Computed values

A two-dimensional (2D) nanosheet of NbMo4SSe9 [Cm] (2-layer slab) was studied in rVV10, where its calculated energy gap equals 0.00 eV.
The (101) surface of Ta3NbMn2 [P4/mmm] (11.7 Å film) was studied in GGA-PBEsol, where its density of states N(E) averaged over approximately EF ± 0.2 eV equals 0.956 states/eV per atom.
Within vdW-DF3-opt2, PdNi3In6 [P3m1] is found to have a density of states N(E) averaged over approximately EF ± 0.4 eV of 0.337 states/eV per atom.
A neutral Mo-on-Ta antisite in TaW5Mo2 [I4/mmm] (32-atom cell, from the pure elements) was studied in GGA-PBEsol, where its formation enthalpy equals 0.32 eV.
Within rMS-RPBEl, a neutral F interstitial in BiGaSe3 [P-1] (30-atom cell, from the pure elements) (remark: doubtful: it includes the strain energy of another functional's geometry) is found to have a formation enthalpy of -1.74 eV.
Ca substituting for Sc in Sc2C [P-3m1] (1 in 18) was studied in TM, where its ΔE_sub equals 1.36 eV.
Within r²SCAN, the (110) surface of RaPo [Fm-3m] (12.9 Å film) is found to have a calculated energy gap of 1.32 eV.
ZnGa3Al12 [P4/mmm] was studied in GGA-PBEsol, where its density of states N(E) averaged over approximately EF ± 0.4 eV equals 0.411 states/eV per atom.
Within r²SCAN, Hf_Ta in Ta2WMo2Si3 [C2/c] (1 of 8 replaced) is found to have a density of states N(E) averaged over approximately EF ± 0.4 eV of 0.470 states/eV per atom.
Within WC, Hf3Zn3N [Fd-3m] is found to have a density of states N(E) averaged over approximately EF ± 0.4 eV of 0.589 states/eV per atom.
Within rev-vdW-DF2, Pb substituting for Ga in Ti3Ga2O [P4132] (1 in 8) (remark: doubtful: it includes the strain energy of another functional's geometry) is found to have a ΔE_sub of 2.22 eV.
A (110)-cut slab of Pd2AuBi (ca. 9 Å thick, outermost gold exchanged for copper) was studied in LDA (remark: doubtful), where its density of states N(E) averaged over approximately EF ± 0.2 eV equals 0.481 states/eV per atom.
Within vdW-DF2, Hf_Nb in NbAu2 [I4/mmm] (1 of 9 replaced) (remark: doubtful: it includes the strain energy of another functional's geometry) is found to have a ΔE_sub of -1.16 eV.
The (110) surface of HfZr2Zn3 [P4/mmm] (11.6 Å film) was studied in HSE06, where its density of states N(E) averaged over approximately EF ± 0.2 eV equals 0.482 states/eV per atom.
Hf4CrN4 [I4/m] was studied in HSE06, where its density of states N(E) averaged over approximately EF ± 0.4 eV equals 0.269 states/eV per atom, its spin polarisation in the vicinity of the Fermi level equals -11.36 % and its largest local magnetic moment (spin contribution) equals 2.554 μB.
Within HSE06, ordered Mg0.4Zn0.6S [C2] is found to have a S–neighbour distance averaged over the 4 closest atoms of 2.391 Å.
Within r2SCAN+D3(BJ)-ATM, V_S⁰ (next to 3 Ag and 1 Nb) in ordered Ag3Ta0.5Nb0.5S4 [P-4m2] (32-atom simulation cell, with respect to the elemental phases) (remark: doubtful: it includes the strain energy of another functional's geometry) is found to have a formation enthalpy of 2.78 eV.
Within PET-OMat-S (machine-learned potential), Cd4SnS4Se [R3m] is found to have a Voigt–Reuss–Hill shear modulus of 28.77 GPa, a Young's modulus (Voigt–Reuss–Hill average) of 74.74 GPa, a C11 of 98.72 GPa, a C12 of 42.74 GPa, a C13 of 43.18 GPa and a C33 of 101.5 GPa.
The (11-20) surface of Mo3RuCo2Si3 [P3m1] (5.9 Å film) was studied in HSE06, where its calculated energy gap equals 0.00 eV.
Within GGA-PBEsol, MgTi4O8 [I-4m2] (remark: doubtful: the average over energy may be far from the value at the Fermi level itself, and can even change the other way) is found to have a density of states N(E) averaged over approximately EF ± 0.4 eV of 0.358 states/eV per atom.
Within GGA-PBEsol, Sc4PtCu2Al [R-3m] is found to have a lowest optical-branch frequency at the BZ center (negative for an imaginary mode) of 60.97 cm-1.
Within HSE06, a (111)-oriented surface of NbW [Fd-3m] (18.5 Å slab) (remark: doubtful: it includes the strain energy of another functional's geometry) is found to have a surface energy σ of 3.22 J m-2.
Within BEEF-vdW, Cd_Al (5-fold site) in La2AuZn4Al3 [P-4m2] (1 of 12 replaced) is found to have a density of states N(E) averaged over approximately EF ± 0.4 eV of 0.516 states/eV per atom.
A (11-20)-oriented surface of Pt2PdSi4 [R-3m] (9.6 Å slab) was studied in HSE06, where its calculated energy gap equals 0.00 eV.